Computed values

lone Si ad-atom directly on AlN(10-10), with no layer in between
functional: r²SCAN+rVV10
closest N separation at the diffusion saddle point (lowest-barrier hop): 1.84 Å
adatom z coordinate at the saddle point of the easiest hop, with the clean surface's topmost atom at z = 0: 1.57 Å
Bader charge at the transition state of the lowest-barrier hop: 0.32 e
adatom spin moment magnitude (Hirshfeld) at the lowest-barrier hopping saddle point: 0.00 μ_B

lone Co ad-atom directly on TiN(100), with no layer in between
functional: r²SCAN+rVV10
remark: functionals disagree on its spin
nearest N neighbor distance at the minimum-energy binding site: 1.89 Å
zad − z_top(clean) at the lowest-energy site: 1.75 Å
net atomic charge from Bader analysis at the most stable site: -0.22 e
absolute value of the Hirshfeld-projected spin moment on the adatom, most stable site: 2.41 μ_B

one Co atom adsorbed on bare β-Mo2N-type tetragonal W2N(001)
functional: rev-vdW-DF2
remark: the surface is metastable, as it has a lower form
closest N separation at the diffusion saddle point (lowest-barrier hop): 2.31 Å
adatom z coordinate at the saddle point of the easiest hop, with the clean surface's topmost atom at z = 0: 1.54 Å
Bader charge at the transition state of the lowest-barrier hop: -0.14 e
adatom spin moment magnitude (Hirshfeld) at the lowest-barrier hopping saddle point: 1.35 μ_B

a single Ru adatom on Cu(111) with a quarter monolayer of N
functional: r²SCAN+rVV10
remark: the added element's arrangement is assumed
closest N separation at the diffusion saddle point (lowest-barrier hop): 1.72 Å
adatom z coordinate at the saddle point of the easiest hop, with the clean surface's topmost atom at z = 0: 0.85 Å
Bader charge at the transition state of the lowest-barrier hop: 0.47 e
adatom spin moment magnitude (Hirshfeld) at the lowest-barrier hopping saddle point: 1.15 μ_B